DFT results

| crystal | symmetry | case | theory | remark | result | observed |
|---|---|---|---|---|---|---|
| lithium chloride | P3m1 | Br_Cl, site fraction 1/18 | DFT-PBE | - | lattice constant a 3.938 Å; cell length c 6.302 Å; doped-site bond distance d_avg, averaged over the 4 nearest neighbours 2.519 Å; change in cell volume per atom 1.163 % | - |
| ordered Sr0.5Ca0.5F2 | R-3m | (11-20) face, 4.0 Å slab | DFT-PBEsol | - | average nearest-neighbour interatomic distance 2.264 Å; slab thickness between the outermost nuclei 2.175 Å; minimum distance between any two atoms 2.221 Å | - |
| ordered Ge0.5Si0.5O2 | Pc | - | DFT (LDA) | - | lattice constant a 4.974 Å; unit-cell parameter b 5.031 Å; cell length c 8.527 Å | - |
| Ta4CrW3N8 | P3m1 | - | MS2 | - | DOS near E_F (about ±0.4 eV) 0.250 states/eV per atom; electron spin polarization in an energy window around E_F 16.43 %; highest spin moment of any atom 2.498 μB | - |
| NaHg2 | P6/mmm | (10-10) surface, 13.4 Å film | DFT-PBE | - | surface energy 0.4 J m⁻² | - |
| zinc-blende InSb | F-43m | neutral H interstitial, 32-atom cell, Sb-rich | DFT (LDA) | doubtful | formation energy 1.3 eV | - |
| ScAu2In | - | (110)-cut slab, thickness ~7 Å, Li replacing the outermost Au atoms | DFT-PBEsol | - | average nearest-neighbour interatomic distance 2.816 Å; thickness between the outermost atoms 5.920 Å; distance from a substituted site to the nearest host atom in the film 2.866 Å | - |
| Li6LaYBi4 | P2/m | neutral Li interstitial, 24-atom cell, from the pure elements | MACE-MPA-0 (machine-learned potential) | - | formation energy 0.5 eV | - |
| InSbTe3 | - | Va_Te^0 (next to 2 In and 1 Sb) in a sheet, relative to the pure elements, supercell of 20 atoms | DFT-PBEsol | - | formation energy 1.1 eV | - |
| InAlS3 | R-3 | (10-10) surface, 5.5 Å film | PBE+D3 | doubtful: it includes the strain energy of another functional's geometry | surface energy 0.4 J m⁻² | - |
| In3N2As | Imm2 | (100) face, 3.7 Å slab | DFT-PBEsol | - | E_vac − E_CBM 3.8 eV | - |
| Ta2NbIr | Fm-3m | Hf_Nb, site fraction 1/8 | DFT-PBEsol | - | DOS near E_F (about ±0.4 eV) 0.532 states/eV per atom | - |
| ordered Sb2S0.5Se0.5Te2 | Pm | nanosheet, N = 2 layers | HSE06@PBE | doubtful | ionisation energy 5.6 eV | - |
| Hf2Pd | I4/mmm | (100) face, 6.5 Å slab | BLYP | - | DOS near E_F (about ±0.2 eV) 0.700 states/eV per atom | - |
| germanium monosulfide | - | nanosheet | SCAN | - | ionisation energy 4.6 eV | - |
| Sr4PdPb | Pmn21 | (100) surface, 5.3 Å film | DFT-r2SCAN | - | DOS near E_F (about ±0.2 eV) 0.796 states/eV per atom | - |
| MgSn2O3 | P21/m | (010) face, 4.0 Å slab | LAK | - | calculated minimum direct energy gap 2.826 eV | - |
| ordered Mg0.5Zn0.5F2 | I41md | - | r2SCAN+D4 | - | volume 11 Å3/atom | - |
| 2H-tin(IV) sulfide | P-3m1 | nanosheet, 1-layer | DFT (LDA) | - | calculated energy band gap 1.4 eV | SnS2 (P-3m1): band gap 2.27 eV (monolayer) |
| LiAuSn | P63/mmc | (10-10) face, 4.1 Å slab | DFT-PBE | - | surface energy 0.9 J m⁻² | - |
| bismuth oxyselenide | I4/mmm | - | SCAN | - | calculated energy band gap 0.7 eV | - |
| SrRuO3 | Imma | N substituting for O (5-fold site), 1 in 18 | r2SCAN+D3(BJ)-ATM | - | DOS near E_F (about ±0.4 eV) 0.293 states/eV per atom; electron spin polarization in an energy window around E_F -74.58 %; cell spin magnetic moment 9 μB; highest spin moment of any atom 1.151 μB | - |
| GeSb2Se2Te2 | - | nanosheet | DFT-PBE | - | lattice constant a 4.130 Å; thickness between the outermost atoms 10.84 Å | - |
| monoclinic gallium(III) oxide | - | (100) face, 6.0 Å slab | DFT-PBEsol | - | average nearest-neighbour interatomic distance 1.866 Å; slab thickness between the outermost nuclei 4.103 Å; minimum distance between any two atoms 1.851 Å | - |